Simulation summary

Formula & Space group & Theory & Calculated band-gap energy [eV] \\
\hline
monoclinic LiScZrCoCu2Al3 & Pm & SG4 & 0.0 \\
orthorhombic Zr3Co4Ge4 & Immm & HISS & 0.0 \\